monoclinic As1 F1 O1 (Cc, monoclinic) by r²SCAN with spin–orbit coupling → r2SCAN+SOC band gap 4.61 eV
monoclinic Ba2 Ca1 Se4 Sn1 (P2/m, monoclinic) by DFT-HSE06 → calculated Eg^dir 2.38 eV, calculated band-gap energy (incl. SOC) 2.12 eV, calculated spin-orbit-corrected direct band-gap energy 2.34 eV